DFT results

Sc1 Se2(20$\bar{1}$) surface in C2/m, monoclinic, top layer Se, then ScSe, from the bulk band edges; HSE06; electron affinity (EA) 4.78 eV
Ni1 O3 Se1(100) surface in Pnma, orthorhombic, top layer 2 O, then O; r²SCAN+U; displacement of surface oxygen atoms away from the middle of the slab -0.10 angstrom
Nb2MoRh in P4/mmm, (100) surface, ending in half a plane of Nb over MoRh; r2SCAN; surface energy per unit area 2.82 J/m2
B1 Li3 N2 in P2$_1$/c, monoclinic, N-site S (S$_{N}$), Wyckoff position 4e at (0.49, 0.2, 0.13); r²SCAN with HSE06 band edges; number of unpaired electrons (q = +1) 0.00; number of unpaired electrons (q = 0) 1; number of unpaired electrons (q = -1) 0.00
Y3ScAl8 in R3m, (10-11) surface, ending in half a plane of Al over Y, 3 Al and Sc; r2SCAN; work function φ 3.64 eV
Mo2C in Pbcn, dilute Si solute; r2SCAN (remark: it replaces Mo; with a chemical potential of -0.08 eV for the replaced atom); solution enthalpy referenced to the pure solute element 1.88 eV
sapphire (Al$_2$O$_3$), Al-site Ge neighboring Al-site Mg (Ge$_{Al}$–Mg$_{Al}$); HSE06 (remark: shallow levels aren't counted); highest stable charge state 1 e
Ag1 As1 Ba1 S3(001) surface in C2/m, monoclinic, top layer Ba, then AsS$_2$, from the bulk band edges; r²SCAN+rVV10; valence band maximum below the vacuum level 4.45 eV
Nb1 Se5 in Cmcm, orthorhombic; r²SCAN+rVV10; shortest Se–Se bond length 2.32 angstrom; shortest Nb–Se bond length 2.62 angstrom
EuPt4In in F-43m, (111) surface, ending in half a plane of In over Pt and, on the other side, ending in half a plane of In over 3 Pt; r2SCAN; average surface formation energy 1.37 J/m2; azimuthally averaged mean surface stress (tensile > 0) 1.4 N/m
Ca1 N1 Sn1 Sr1(001) surface in Cmcm, orthorhombic, top layer Ca1 N1 Sn1 Sr1, then Ca1 N1 Sn1 Sr1; r2SCAN; tensile surface stress τ averaged over in-plane directions 1.5 N/m
zircon-type TbCrO$_4$(101) surface, top layer O, then CrO and O; r2SCAN; surface energy per unit area 0.93 J/m2
ZrRh4Zn2Ga in P4/mmm, (101) surface, ending in half a plane of Rh over 2 Zn and, on the other side, ending in half a plane of Rh over Rh and ZrGa; r2SCAN; average surface formation energy 2.32 J/m2; azimuthally averaged mean surface stress (tensile > 0) 2.0 N/m
NiP4O11 in P21/c, (010) surface, ending in O over O and O, from the bulk band edges; r²SCAN+U; electron affinity (EA) 3.94 eV
Np1 Pt1(110) surface in Cmcm, orthorhombic, top layer Pt, then Np; r2SCAN; local magnetic moment of the topmost Np atoms 3.75 μ_B
HgCdTeSe in R3m, (0001) surface, ending in Cd over Se; r²SCAN+rVV10; work function φ 3.38 eV
ZrSeS2 in P21/m, (101) surface, ending in S over Se; r²SCAN+rVV10; displacement of surface sulfur atoms away from the middle of the slab 0.04 angstrom
In$_{0.111}$Ga$_{0.889}$Sb in F$\bar{4}$3m, cubic, disordered solid solution; r²SCAN+rVV10; mixing energy per atom (ΔE$_{mix}$) 5.7 meV per atom; regular-solution coefficient of the mixing energy 0.116 eV per shared site; density ρ 5.61 g/cc; volume in excess of the Vegard's law prediction 0.0 %
Ag2 Cd1 Se2 Si1 Te2(100) surface in C2, monoclinic, top layer half a layer of Ag, then Te; r²SCAN+rVV10; calculated energy gap at the surface 0.81 eV
As2 Ba1 Ga2 in P2$_1$/c, monoclinic, As-site Si (Si$_{As}$), at (0.24, 0.68, 0.05), Wyckoff 4e, for the growth condition that minimizes the defect's E$_f$; r²SCAN+rVV10 with HSE06 band edges (remark: further charges may be stable); defect formation energy at mid-gap 0.54 eV
ordered Hf$_{0.5}$Zr$_{0.5}$O$_2$ in P2$_1$, monoclinic, Zr-site Ce (Ce$_{Zr}$), growth conditions giving the lowest defect formation energy; r²SCAN with HSE06 band edges; defect formation energy at mid-gap 0.61 eV
antiperovskite Ca$_3$BiN(100) surface, top layer half a layer of Ca$_2$N, then CaBi; r2SCAN; depth of empty surface states below the conduction band minimum 0.18 eV; tensile surface stress τ averaged over in-plane directions 0.7 N/m
Ba3 Mo1 O6(11$\bar{1}$) surface in C2/m, monoclinic, top layer O, then BaMoO$_2$, from the bulk band edges; r2SCAN; electron affinity (EA) 2.70 eV
SrMg2Sb2 in P-3m1, (0001) surface, ending in Mg over Sb, from the bulk band edges; r²SCAN+rVV10; valence band maximum below the vacuum level 4.04 eV
Cu2 Mg1 S2 Se2 Si1 in Fmm2, orthorhombic, S vacancy defect (Vac$_{S}$); HSE06; (+2/0) charge transition level above the VBM 0.54 eV; (+2/0) charge transition level below the CBM 1.87 eV; (0/−1) charge transition level above the VBM 1.89 eV; (0/−1) charge transition level below the CBM 0.52 eV; (−1/−2) charge transition level above the VBM 2.13 eV; (−1/−2) charge transition level below the CBM 0.28 eV
Ba1 S4 Sr1 Ti1 in P2$_1$/m, monoclinic, S vacancy defect (Vac$_{S}$), Wyckoff position 2e at (0.92, 0.25, 0.64); r²SCAN+rVV10 with HSE06 band edges (remark: further charges may be stable); 0–0 transition energy for hole capture starting from charge state +1 2.30 eV; lattice reorganization energy λ (h⁺ capture, initial q = +1) 0.47 eV; mean phonon energy E$_{ph}$ for capture of a hole by the +1 charge state 38 meV; lower bound on the Huang–Rhys factor S for hole capture in charge state +1 12.5; classical hole capture barrier (q = +1) 1.76 eV; luminescence peak if a centre of charge +1 captures a hole radiatively 1.82 eV
MgGa4O7 in C2/c, interstitial O; r²SCAN with HSE06 band edges; number of unpaired electrons (q = +2) 0.00; number of unpaired electrons (q = +1) 1; number of unpaired electrons (q = 0) 0.00; number of unpaired electrons (q = -1) 1; number of unpaired electrons (q = -2) 0.00
Al13 Mn4 Si4(100) surface in F$\bar{4}$3m, cubic, top layer half a layer of Al, then 5 Al, Al, 2 Si, 2 Mn and Al; r2SCAN; work function φ 4.22 eV
BaIn2O4 in P21/m; r²SCAN with HSE06 band edges; p-type pinning level above the valence band edge 1.02 eV; n-type pinning energy below the conduction band minimum -0.43 eV
Ba1 Hf1 O9 Si3 in P$\bar{6}$c2, hexagonal, O-site F (F$_{O}$), 12l site at (0.09, 0.41, 0.12); r²SCAN with HSE06 band edges; (+1/−1) charge transition level above the VBM 5.18 eV; (+1/−1) charge transition level below the CBM 1.29 eV
SrCaYRuO6 in Pc, (010) surface, ending in O over O and Sr; r2SCAN; local magnetic moment of the topmost Ru atoms 1.37 μ_B
theta-TaN in P-6m2, dilute V solute on Ta's site; r2SCAN; heat of solution ΔH$_{sol}$ at the solubility limit 0.27 eV; volume change of the host lattice -3.8 Å³ per solute atom